First-principles data

Compound & Space group & experiment & Functional & E_f [eV atom⁻¹] \\
\hline
AlLi5MgSn & R3m, no. 160 & - & r²SCAN & -0.26 \\
Au2HfPd & Pmmn, no. 59 & - & r²SCAN & -0.65 \\
GeLi3N2Sr & P21/m, no. 11 & - & r2SCAN+rVV10 & -0.62 \\
LiNa3O5W & P-1, no. 2 & - & r²SCAN & -2.23 \\
Y2MoO6 & I41/acd & - & HSE & -3.00 \\
NaSr2Sn3 & Cmcm & - & r2SCAN+rVV10 & -0.63 \\
PbGe2Br3Cl3 & P31m & - & rev-vdW-DF2 & -0.86 \\
O7Pr6Se2 & P31m, no. 157 & - & r²SCAN & -3.30 \\
Al3F13In2K2 & P-1, no. 2 & - & r2SCAN+rVV10 & -3.36 \\
Ta2Tc3Zr & P-3m1, no. 164 & - & r²SCAN & -0.52 \\
ThIrPt2 & P4/mmm & - & r²SCAN & -0.94 \\
KBSe2 & Fddd & - & r2SCAN+rVV10 & -0.71 \\
ClLuO3Th & P4/nmm, no. 129 & - & optB86b-vdW & -3.52 \\
AgCdO4V & Cc, no. 9 & - & r²SCAN & -1.73 \\
Au2Cd9Ti2 & I4/mmm, no. 139 & - & r2SCAN+rVV10 & -0.13 \\
Li8SrPt & R-3 & - & r²SCAN & -0.11 \\
B2BeLi & Cmcm, no. 63 & - & r2SCAN+rVV10 & 0.04 \\
Be2I8KNa3 & Pmc21, no. 26 & - & r2SCAN+rVV10 & -1.13 \\
PtZr2 & I4/mcm, no. 140 & - & r²SCAN & -0.82 \\
TlCl & Cmcm & TlCl (cubic, Pm-3m): formation enthalpy = -204 kJ/mol (298 K) & rev-vdW-DF2 & -1.11 \\
LiN2 & P63/mmc, no. 194 & - & r²SCAN & -0.28 \\
O6Th2TlY2 & I4/mmm, no. 139 & - & r²SCAN & -3.50 \\
Na3S3Sn & R-3, no. 148 & - & r2SCAN+rVV10 & -1.06 \\
BCdLiS3 & P31, no. 144 & - & r²SCAN & -0.84 \\